Calculated properties

PrAlO3 (R-3c) was studied in vdW-DF-cx, where its C33 equals 408 GPa, its C44 equals 126 GPa and its C66 equals 108 GPa.